First-principles data

Crystal, Space group, Case, Theory, Result
AuCdTi2, "P21/m, #11", 4/4 superlattice, DFT-r2SCAN, average DOS within approximately ±0.4 eV of the Fermi level 0.681 states/eV per atom
Ga2Cu2ZrHf, "P-6m2, #187", 2/2 superlattice, DFT-PBEsol, average DOS within approximately ±0.4 eV of the Fermi level 0.666 states/eV per atom; Hill shear modulus 75.22 GPa; E_VRH 190.8 GPa; Poisson's ratio from the Hill-averaged bulk and shear moduli 0.269; isotropic aggregate VP 5.045 km/s; polycrystalline transverse sound velocity 2.838 km/s